First-principles data

DFT (r2SCAN) predicts that MnFeSb (P4/nmm) has a maximum local moment m$_{max}$ of 4.15 Bohr magnetons, a magnetic polarization J of 0.00 T, an unsigned degree of spin polarisation at E$_{F}$ of 0.0 % and an energy change from FM to the most stable non-FM ordering of -57 meV per magnetic atom.
DFT-PBEsol predicts that strained Si(111) (+1%) functionalized with ⅔ monolayer of H and ⅓ monolayer of Cl has a ΔE$_{graft}$ of -0.232 eV per site.
an optimally tuned hybrid with spin-orbit coupling predicts that TlAlO$_{2}$ (R32) has a calculated electronic band gap of 3.77 eV.
r2SCAN+rVV10 gives UNbO$_{5}$F (P$\bar{1}$) a V/N of 14.5 Å³ per atom.
DFT (r2SCAN) gives Ga$_{2}$Hf$_{5}$N$_{6}$ (P$\bar{3}$m1) a crystal density of 10.94 g/cm³, a cohesive energy E$_{c}$ of 6.59 eV/atom and a total DOS at the Fermi energy of 0.215 per eV per atom.
DD-r2SCANH with spin-orbit coupling predicts that YOBr (P4/nmm) has a calculated electronic band gap of 6.84 eV.
r2SCAN, harmonic predicts that NaLiMoO4 (P4122) (element: Li) has an RMS displacement of Li along one axis at 298 K (r2SCAN) of 0.160 angstrom.
DFT (r2SCAN) predicts that BaBr$_{2}$·2H$_{2}$O (I4mm) has an energy above the lowest-energy combination of other phases of 34 meV atom⁻¹.
VASP (PBEsol with hybrid band edges) gives GaAs–AlAs alloy (30% AlAs) doped with Zn to 10^18.5 cm⁻³ and grown at 400 °C at anion share 0.67 a log₁₀ of the valence-band hole concentration in cm⁻³ of 18.27, an acceptor energy level of 0.0440 eV and a supersaturation Δμ of -0.0123 eV.
VASP (PBEsol) predicts that CuGaSe$_{2}$ (dopant: Be, doping density: 10^15/cm³, growth: 350 °C at anion share 1 and Cu share 0.9) has an acceptor energy level of 0.0408 eV.
DFT (r2SCAN) predicts that the (110) surface of LaLuCu2 (Fm-3m) has a surface energy per unit area of 0.95 J/m².
DFT (r2SCAN) predicts that Y2HgO4 (P-3m1) has a formation energy per atom of -2.90 eV/atom.
r2SCAN+U predicts that KMn$_{2}$O$_{4}$ (C2/m) has a V/N of 13.6 Å³ per atom.
r2SCAN+rVV10, averaged at 300 K predicts that TlAlF6 (R-3) has a mean hole effective mass m$_{h}$* of 3.53 mₑ.
DFT (r2SCAN) gives LiNi$_{2}$Ga (Fm$\bar{3}$m) a formation energy per atom of -0.31 eV/atom.
DFT (r2SCAN) gives ThAl$_{2}$Si$_{2}$ (I4/mmm) a crystal density of 6.15 g/cm³, an energy above the lowest-energy combination of other phases of 45 meV atom⁻¹, a cohesive energy E$_{c}$ of 4.83 eV/atom and a total DOS at the Fermi energy of 0.64 per eV per atom.
rev-vdW-DF2 gives AgSnF$_{7}$ (P$\bar{1}$) a V/N of 14.7 Å³ per atom.
DFT (r2SCAN) predicts that Zn$_{2}$GeS$_{4}$ (I$\bar{4}$2m) has a magnetic moment per atom of 0.00 μ_B/atom.
r2SCAN+rVV10 gives a GeS$_{2}$-II(101) slab a surface energy per unit area of 0.69 J/m².
r2SCAN+rVV10 gives CdAl2O(BO3)2 (R32) an electron density-of-states effective mass of 0.57 mₑ, a minimum directional electron effective mass of 0.55 mₑ, a heaviest principal electron mass of 0.64 mₑ, an energy of the next band above the CBM at the same k-point, relative to the CBM of 2.99 eV, a DOS effective mass m$_{d}$* for holes of 12.41 mₑ and a smallest principal effective mass of holes of 2.60 mₑ.
r2SCAN+rVV10 predicts that PdCuH (P4/mmm) has a formation energy per atom of -0.07 eV/atom.
DFT (r2SCAN) gives B2 PdCu (Pm$\bar{3}$m) a crystal density of 10.67 g/cm³, an energy above the lowest-energy combination of other phases of -15 meV atom⁻¹, a cohesive energy E$_{c}$ of 4.12 eV/atom and a total DOS at the Fermi energy of 0.55 per eV per atom.
DFT (r2SCAN) predicts that Nd3Cu4Si4 (Immm) has a formation energy per atom of -0.60 eV/atom.
DD-r2SCANH with spin-orbit coupling gives RbLiF$_{2}$ (C2/c) a calculated electronic band gap of 12.37 eV.
r2SCAN+rVV10 predicts that Y3ScH (Pm-3m) has a formation energy per atom of -0.12 eV/atom.
Our DFT code (PBEsol) gives HfO2: monoclinic HfO2 with 2 N and 1 O added, structure 7d63e1 a ΔE vs. initial structure of -3.22 eV.
DFT-PBEsol gives Ta$_{5}$Ni$_{6}$Sn$_{6}$ (Cm) a crystal density of 10.66 g/cm³ and a total DOS at the Fermi energy of 0.30 per eV per atom.
r2SCAN+rVV10 predicts that Ca$_{2}$AsCl (I4$_{1}$/amd) has a crystal density of 3.07 g/cm³ and a cohesive energy E$_{c}$ of 4.18 eV/atom.
DFT (r2SCAN) predicts that Ca3Mg3AlSi2 (P-62m) has a V/N of 23.6 Å³ per atom.
DFT (r2SCAN) gives tetragonal LaOCl (P4/nmm) a crystal density of 5.36 g/cm³, an energy above the lowest-energy combination of other phases of -206 meV atom⁻¹ and a cohesive energy E$_{c}$ of 6.20 eV/atom. As measured, it has a density of 5.41 g/cm³.
PySCF (B3LYP, small basis) gives HF in the presence of O=C(O)C(Cl)(Cl)Cl at 1500 Pa and 220 °C (remark: the pressure is the additive's, beside 1,000 Pa of HF) a transition-state energy with the helper on nitride of -0.42 eV, a ratio of additive-assisted to total nitride etch rate of 0.47, an additive-assisted transition-state energy on oxide of 0.03 eV, a base-10 logarithm of the etch rate of the nitride in nm/min of -2.24 and a log₁₀(selectivity for nitride) of 2.32.
DFT (r2SCAN) predicts that MgZnO$_{2}$ (Pmmn) has a crystal density of 5.31 g/cm³, an energy above the lowest-energy combination of other phases of 49 meV atom⁻¹ and a cohesive energy E$_{c}$ of 4.47 eV/atom.